DFT results

[LDA] AuAgNa₂Te₂ (P-6m2, no. 187): cell volume per atom = 24.3 Å³ per atom